Simulation summary

With HSE06 hybrid DFT, we obtain for Ag5 Li3 [P4/mmm] ((110) plane strained biaxially by +1%, remaining dimensions unchanged) a calculated bandgap energy of 0.00 eV. With r²SCAN+D3(BJ), we obtain for Mo2 S8 Ta1 Ti1 [P-6m2] (uniaxial strain ε = +1.6% along [1-100]) a calculated bandgap energy of 0.00 eV. With HSE12, we obtain for Ge6 Ni6 U1 [P6/mmm] a calculated bandgap energy of 0.00 eV. With r2SCAN meta-GGA, we obtain for Cr1 Nb5 [Cmmm] a calculated bandgap energy of 0.00 eV. With DFT (PBEsol), we obtain for Cu3 Ni5 Sn4 Zr4 [P-43m] a calculated bandgap energy of 0.00 eV. With rev-vdW-DF2, we obtain for H1 Sc1 Se1 Te1 [Cmc21] (remark: doubtful: the gap is so narrow that the bands may be crossed or inverted) a calculated bandgap energy of 0.07 eV. Calculations on Fe1 Tl5 Y1 [I4/mmm] with r2SCAN meta-GGA yield a calculated bandgap energy of 0.00 eV. Calculations on ordered In0.375Ga0.625Se0.625S0.375 [P3m1] (P = 1 GPa) with HSE06+D3 yield a calculated bandgap energy of 1.68 eV. With GW (G₀W₀@r²SCAN), we obtain for SnC2N2Se2 [P-1] a calculated bandgap energy of 3.47 eV. Calculations on S1 Se5 Sn2 Ta1 [P3m1] ((0001)-plane biaxial strain: -1.5%) with HSE06+D3(BJ) yield a calculated bandgap energy of 0.00 eV. Calculations on ordered Cd0.75Mg0.25S0.75Se0.25 [Amm2] with DFT (PBEsol) yield a calculated bandgap energy of 1.10 eV. Calculations on Se5 Ta1 W1 [C2/c] with MS2 yield a calculated bandgap energy of 0.00 eV.